Computed values

With RPBE on r²SCAN geometries, we obtain for dissolved Zr in HfC (Fm-3m) (rich limits set by the pure elements or spontaneous vacancies, ignoring other compounds) (remark: the same calculation in r2SCAN missed its lab check; this route is in doubt) an activation energy for Hf-vacancy-mediated diffusion at equilibrium under Hf-rich conditions, referenced to the most stable site of 12.03 eV and an equilibrium activation energy Q for diffusion via Hf vacancies in the C-rich limit, measured from its lowest-energy site of 10.91 eV.
With r2SCAN, we obtain for an O atom (bonded to 1 Ga and 3 Zn; 3.57 Å from the defect) at interstitial H (charge +1; as a hydroxyl; nearest metals Zn at 2.6 Å, Zn at 2.6 Å, Zn at 2.7 Å, Zn at 3.1 Å and Ga at 3.4 Å) in a-GaZnO (Ga:Zn = 1:5) (remark: such values missed their lab check; a learned potential made the glass; includes a lasting rearrangement of the glass) an oxygen-17 quadrupolar coupling C_Q of 2.35 MHz and an electric field gradient asymmetry parameter of 0.31.
Calculations on the reaction Sn(CF3COO)* + F* + CF3COOH(g) → Sn(CF3COO)2* + HF(g) at a top Sn atom (originally bonded to 6 F) on SnF4(001) (1.65 nm² cell) with r²SCAN+rVV10 (remark: not checked against measurements; a state may be metastable) yield an energy of reaction for ligand uptake of 0.44 eV.
With r2SCAN, we obtain for an In atom (bonded to 6 O; 3.62 Å from the defect) at interstitial H (charge -1; as a hydroxyl; nearest metals Zn at 2.4 Å, Ga at 2.6 Å, In at 2.7 Å, In at 2.8 Å and Ga at 3.0 Å) in amorphous 2:3:1 indium-gallium-zinc oxide (remark: not checked against measurements; a learned potential made the glass; it may ionize in a larger cell; metals trap two of the electrons, and in HSE06 such forms are almost never as stable as charge +1; without the cell's charged background, about 0.2 eV higher per unit of positive charge; with the core hole its sign may differ) an In 1s binding energy shift without final-state effects, relative to the In average in the defect-free film of -0.38 eV and an initial-state contribution to the In 1s binding energy shift, referenced to the same atom with no defect present of -0.15 eV.
Calculations on the reaction P2(g) → P2* (adsorption of a growth species) on clean InAs(110) (1.57 nm² cell) with ωB97M-V//r²SCAN+rVV10 (remark: not checked against measurements) yield an adsorption energy E_ads (negative if bound) of -0.48 eV.
With r²SCAN+rVV10, we obtain for tetragonal P4mm BaTiO3 (001) grown on a SrO-terminated SrRuO3(001) bottom electrode and capped with a Pd(001) top electrode, in short circuit (17 cation planes terminated by TiO2, cubic perovskite SrRuO3 and fcc Pd electrodes strained to the film, abrupt, single domain, P pointing away from the top electrode after spontaneous back-switching from the opposite direction) (remark: not checked against measurements; sensitive to spin; a band edge is near the Fermi level in r2SCAN+rVV10, so carriers may spill into the film) an electric displacement field at the center of the film of 30.5 μC cm⁻².
Calculations on Al substituting for Ti at the Σ3 (112)[1-10] symmetric tilt grain boundary in rock-salt TiN (solute coverage of one atom per 0.88 nm²) with r2SCAN (remark: not checked against measurements) yield a minimum segregation energy over all sites, relative to a substitutional site in bulk TiN (negative if bound) of -0.08 eV.
With r²SCAN ΔSCF on r²SCAN+rVV10 geometries, we obtain for a surface N atom (bonded to H and Si, and to Si of the adsorbate; donating an H bond to N; 0.1 Å below the adsorbate-free surface's top heavy atom) beside the adsorbed product of the step N-H* + SiH2Cl2 → N-SiH2Cl* + HCl on Si(100)-(2×1), with one NH2 and one H on each dimer, and every NH2 on the same side of the row (coverage 0.85 per nm²) (remark: its lab check passed, but had no case like this; the product may have lower forms) a N 1s core-level binding energy (CLBE, from the surface's pre-adsorption vacuum level, aligned to one measured peak) of 402.05 eV.
With r²SCAN + T-matrix and Boltzmann transport, we obtain for a Ru-for-Al substitution in 2H-aluminum nitride (1 × 10^20 defects per cm^3, each with charge -2 and 3 unpaired electrons, no scattering by free carriers, mean over crystal directions) (remark: this method missed its lab check on dopants that give free carriers; the defect's scattering is probably a little low; leaves out scattering by the defect's spin or reorientation) a kL (T = 200 K) of 142 W/m·K, a kL (T = 400 K) of 88.3 W/m·K and a kL (T = 600 K) of 66.8 W/m·K.
With DD-PBE0 on HSE06 geometries, we obtain for a Zn–C defect pair (Zn_{Al}–C_{O}) in α-aluminum oxide (R-3c) (charge 0, spin 1/2, about C1 symmetry, nucleus: Al with 5 O at 1.80 to 2.03 Å and 1 C at 2.00 Å, 2.0 Å from the atom with the most spin) (remark: this charge is never the stable one; the sign means little, as η is near 1) a ²⁷Al nuclear quadrupole coupling constant (NQCC) of 6.35 MHz.
Calculations on tetragonal (P42/nmc) Hf0.5Zr0.5O2 with Ti on 12.5% of the cation sites (clamped to the polar phase's (111) plane at +2% biaxial strain, in its own lowest orientation, one quasi-random Hf14Zr14Ti4O64 cell) with r²SCAN+rVV10 (remark: the tetragonal cell is distorted, and is tetragonal only on average) yield a volumetric mass density of 7.703 g/cm³ and an effective polar phonon frequency of 209 cm^-1.
With HISS, we obtain for Tc on Mg's site in MgO (Fm-3m) (net spin 2 μB at charge +3 and 3 μB at charge +2) (remark: such values missed their lab check) a luminescence band width at 0 K for capture of an electron by the defect with charge +3 of 0.76 eV.
Calculations on thermal ALD of TiSi2 on Si/Ti-terminated C54-structured TiSi2(131) (a < b < c) with the dosing sequence Ti(N(CH3)2)4 → SiH4 (doses: 10 Pa for 2 s then 100 Pa for 10 s, with 5 s purges) with a mean-field microkinetic model on r²SCAN+rVV10//rev-vdW-DF2 (worse than guessing on published processes) (remark: this model missed its lab check; the model has no sink for the precursor's carbon, so any that stays limits growth; saturation is unsure, as dense layers rebuild the surface; no growth of TiSi2, with solid SiC favoured; that may be false, as this functional puts deposition too far uphill; not yet steady) yield a net Si deposition per ALD cycle at 300 °C of 0.023 atoms/nm² and a net Ti deposition per ALD cycle at 300 °C of 0.012 atoms/nm².
Calculations on a Si atom (bonded to N and 3 C; one of 2 alike) of intact adsorbed SiMe3(NHSiMe3) on hexagonal La2O3 with a bare (0001) surface (areal coverage of 0.83 per square nanometer) with r²SCAN ΔSCF on r²SCAN+rVV10 geometries (remark: not checked against measurements) yield an initial-state part of the Si 2p3/2 shift (relative to Si bonded to N and 3 C in gaseous SiMe3(NHSiMe3)) of 0.48 eV.
With PW6B95-D3(BJ)//ωB97X-D3(BJ), we obtain for the gas-phase oxidative addition Ir(EtCp)(CO) + HCl → IrH(EtCp)Cl(CO) (remark: the same calculation in ωB97M-V missed its lab check on activation energies; strong spin-orbit coupling is left out) an activation enthalpy at 298 K relative to the separated reactants on the triplet surface of 5.7 kJ/mol.
Calculations on gaseous As(NEtMe)2(OH) (name: bis(ethylmethylamino)(hydroxy)arsine) with ωB97X-D3(BJ) yield a Hirshfeld charge q(As) of 0.36 e, a least positive Hirshfeld charge on one ethylmethylamido ligand of -0.11 e, a most positive Hirshfeld charge on one ethylmethylamido ligand of -0.08 e and a net Hirshfeld charge of the hydroxide ligand of -0.17 e.
With RPBE on rescaled r²SCAN geometries, we obtain for the bound Ar–vacancy pair, with the vacancy on the N site, in hafnium mononitride (Fm-3m) (remark: not checked against measurements; the small cell strains the interstitial, raising its energy) a log10 of the vacancy concentration per host atom required to trap 50% of the Ar at 100 °C of -47.1, a log10 of the vacancy concentration per host atom required to trap 50% of the Ar at 400 °C of -26.1 and a log10 of the vacancy concentration per host atom required to trap 50% of the Ar at 800 °C of -16.3.
Calculations on Re diffusion along the Σ11 (113)[1-10] symmetric tilt grain boundary in fcc Rh with RPBE (remark: the same calculation in r2SCAN missed its lab check) yield a substitutional Re energy relative to the most stable Re site there of 0.00 eV and an energy of the Re_Rh–V_Rh pair relative to the most stable Re state there of 1.40 eV.
Calculations on an O atom (bonded to 4 Zr at 2.13 to 2.27 Å; 2.3 Å from the defect's centre; 4.2 Å into the amorphous ZrO2 from the interface) at an O vacancy (charge 0; 5.5 Å into the amorphous ZrO2 from the interface) in a stack of a-ZrO2/a-Al2O3 stack with HSE06 ΔSCF (remark: atoms' shifts narrowly missed their lab check; one small model of the interface) yield an O 1s binding energy shift with respect to the same atom without the defect of -0.06 eV.
Calculations on a Ga atom (neighbours O at 1.82, 1.82, 1.85, 2.10 and 2.19 Å; nearest metal Ga at 2.94 Å; 2.52 Å from the defect) at interstitial H (charge +1; as a hydroxyl; nearest metals Ga at 2.5 Å, Ga at 2.5 Å, Ga at 2.6 Å, Ga at 2.8 Å and Ga at 2.8 Å) in Ga2O3 in the amorphous state with HSE06 on r²SCAN geometries (remark: such values missed their lab check; a learned potential made the glass) yield a ⁷¹Ga quadrupole coupling constant (C_Q) of 30.5 MHz and an electric field gradient asymmetry parameter of 0.55.
With r2SCAN, we obtain for a Rh-for-Zr substitution in HZO (P2_1) (ordered alloy) (remark: the spin is unsure) a Rh site-projected magnetic moment inside the PAW augmentation sphere, defect charge -2 of 0.84 Bohr magnetons.
Calculations on an O atom (bonded to 2 In, 1 Ga and 1 Zn; 3.35 Å from the defect) at interstitial H (charge +1; as a hydroxyl; nearest metals Ga at 2.7 Å, Ga at 2.7 Å, In at 2.8 Å, In at 2.8 Å and In at 3.0 Å) in amorphous 4:1:1 indium-gallium-zinc oxide with LAK on r²SCAN geometries (remark: such values missed their lab check; a learned potential made the glass) yield an oxygen-17 quadrupolar coupling C_Q of 1.96 MHz.
Calculations on the reaction MoH2Cp2(g) + 5 O2(g) → Mo(s) + 10 CO(g) + 6 H2(g) with RPBE//rev-vdW-DF2 (remark: this method missed its lab check, putting depositions too far uphill) yield an electronic reaction energy ΔEr of -9.54 eV, a Gibbs free energy change at 200 °C for gaseous reactants and products each at 1 bar of -17.93 eV, a Gibbs free energy change at 300 °C for gaseous reactants and products each at 1 bar of -19.40 eV and a Gibbs free energy change at 400 °C for gaseous reactants and products each at 1 bar of -20.87 eV.
With RPBE//rev-vdW-DF2, we obtain for the reaction Hf(MeCp)2(CH3)* → Hf(MeCp)(CH3)* + (MeCp)* on Si-terminated HfSi(210) (axes b < c < a) an activation energy (Ea) relative to the adsorbed reactant state of 0.30 eV.
Calculations on a single Ga adatom on bare β-Si3N4(0001) with transition-state theory on PBEsol (remark: the same calculation in r2SCAN+rVV10 missed its lab check on barriers; the search for paths was incomplete; a lower site may have been missed; the adatom is metastable, as it's lower once it enters or rearranges the surface; the surface is metastable, as it has a lower form; the prefactor is assumed, and may be tenfold off) yield a jump rate per path along the easiest diffusion direction at 25 °C of 9300 s⁻¹, a jump rate per path along the easiest diffusion direction at 100 °C of 690000 s⁻¹, a jump rate per path along the easiest diffusion direction at 250 °C of 1e+08 s⁻¹ and a jump rate per path along the easiest diffusion direction at 400 °C of 1.7e+09 s⁻¹.
With r2SCAN, we obtain for substitutional Te on the Sb site at the Sb-core 30° Shockley partial in gallium antimonide (F-43m) (Burgers vector 1/6⟨112⟩, line along ⟨110⟩, glide plane (111), core structure: glide set, with its core atoms paired along the line, one defect per 17.3 Å of line) a d_min(Te–X) in bulk, X = any neighboring atom, charge state +1 of 2.76 Å and a Lowdin charge of Te, bulk defect in charge state +1 of 0.28 e.
With HSE06, we obtain for a vacancy–Be defect pair (V_{C}–Be_{C}) in cubic diamond (carbon) (charge -3, spin 1/2, about Cs symmetry, nucleus: C with 4 C at 1.54 to 1.55 Å, 2.47 Å from the atom with the most spin, mean of 4 alike) an A_iso(¹³C) of 18.0 MHz, a dipolar part of the ¹³C hyperfine interaction, (A∥ − A_iso)/2 of 2.50 MHz, a site spin magnetisation (Voronoi-cell integration) of 0.019 electrons, a l = 0 projected spin population in the atom's PAW sphere of 0.003 electrons and an integrated p spin density inside the atomic PAW sphere of 0.012 electrons.
Calculations on a surface Si atom (bonded to 4 Co and Si, and to Ti of the adsorbate; 1.5 Å below the adsorbate-free surface's top heavy atom) beside reacted TiBr4 (split into Br3Ti (on Co and Si) and Br (on Co and Si)) on clean Si-Co-Si trilayer-terminated CoSi2(111) (areal coverage of 0.91 per square nanometer) with PBEsol ΔSCF on r²SCAN+rVV10 geometries (remark: its lab check passed, but had no case like this; other products may be lower) yield a Si 2p3/2 core-level binding energy relative to EF (calibrated against one experimental peak) of 99.70 eV and a silicon 2p3/2 core-electron binding energy shift (ΔCEBE) from the same level in the substrate of 0.12 eV.
Calculations on the etch step (*O)3SiF + H2O(g) → (*O)2SiF(OH) + *OH (H2O breaking the Si-O back bond) on α-cristobalite SiO2(101) with 4.9 NH2 per 100 Å² (1.63 nm² supercell) with r²SCAN+rVV10 (remark: the surface is metastable, as it has a lower form) yield a position of the slab's highest filled level prior to reaction, with the vacuum level set to zero of -5.86 eV, an E_LUMO − E_vac of the slab before reaction of -0.60 eV and an out-of-plane dipole change per cell at the transition state (relative to the surface before reaction, positive outwards) of -0.01 e Å.
Calculations on a H interstitial in sphalerite zinc(II) selenide (total magnetization (μB): 1 for q = 0, 0 for q = -1) with DD-r²SCAN + one-dimensional multiphonon theory with HSE06 coupling (remark: one charge is never the lowest (negative U); one vibration describes it poorly; such values missed their lab check badly, and real capture can be far faster) yield a direct multiphonon electron capture cross-section at 300 K, charge state 0 of 5.2e-15 cm².
Calculations on the reaction Y* + 3 F* + 3 Sn(acac)2(g) → Y(acac)3(g) + 3 SnF(acac)(g) at the added Y atom (originally bonded to 6 F) on YF3(010) with one added YF3 unit (1.66 nm² cell) with ωB97M-V//r²SCAN+rVV10 (remark: r2SCAN+rVV10 missed its lab check on which materials etch) yield an overall energy of reaction per atom etched of 1.34 eV.
With r²SCAN ΔSCF on r²SCAN+rVV10 geometries, we obtain for an F atom (bonded to B, and to Zn of the surface; one of 2 alike) of intact adsorbed BF3 on hydroxylated wurtzite ZnO(0001), with 5.6 bridging OH per nm² (coverage 0.92 per nm²) (remark: its lab check passed, but had no case like this; the slab has an unscreened polarization field; the slab's own field lowers the top's lines by roughly 0.2 eV against the substrate's; a bond of the surface opens) a F 1s core-level binding energy (CLBE, from the surface's pre-adsorption vacuum level, aligned to one measured peak) of 689.34 eV.